1. AlGa$_{5}$Sb$_{6}$ (Pmm2, #25), neutral point defect V$_{\mathrm{Sb}}$ (site 1 of 4), supercell of 24 atoms: DFT-PBEsol computed E$_{gap}$ (HOMO-LUMO) 0.000 eV
2. MnS$_{2}$ (P$\bar{3}$m1, #164), 2D form, N = 2 layers: SCAN+rVV10 ionisation energy 6.02 eV
3. Ag$_{4}$In$_{5}$ (C2/m, #12): DFT-PBEsol lattice parameter a 10.58 Å, unit-cell parameter b 3.283 Å, c-axis lattice parameter 11.71 Å
4. (11$\bar{2}$0) AsLaSSr surface (R3m, #160), thickness t = 4.3 Å: DFT-HSE06 γ$_{surf}$ 0.78 J/m^2
5. Hf6N5 (C2/m), (110) surface, 4.6 Å film: PET-MAD-S 1.6 (machine-learned potential) γ$_{surf}$ 2.55 J/m^2
6. AlMgPdPt (F$\bar{4}$3m, #216): MACE-MPA-0 (machine-learned potential) bulk modulus 137 GPa
7. AuCa$_{4}$N$_{2}$Sn (Amm2, #38): DFT-PBEsol average volume per atom 20.4 Å³/atom
8. CuCr2Se4 (Fd-3m): PET-OMat-S (machine-learned potential) ΔE$_{f}$ -0.48 eV per atom